First-principles data

an additional manganese atom in the amorphous HfSiO4 matrix (defect charge +4, EF at mid-gap, mean over cells (lowest-energy site in each)) was studied in r²SCAN+rVV10 on r²SCAN geometries (remark: not checked against measurements; a learned potential made the glass; charge or spin leaves the guest in some cells), where its heat of solution relative to bulk Mn equals 3.36 eV and its dissolution energy with respect to a free Mn atom equals -0.10 eV.